* InGaZnO$_4$ in the amorphous state, O atom (bonded to 2 In and 1 Zn; 3.89 Å from the defect) at interstitial H (charge +1; as a hydroxyl; nearest metals Zn at 2.2 Å, Zn at 2.4 Å, In at 2.5 Å, Ga at 2.7 Å and Ga at 2.8 Å): r²SCAN (remark: such values missed their lab check; a learned potential made the glass) quadrupole coupling C_Q of ¹⁷O 5.55 MHz, field-gradient asymmetry η 0.67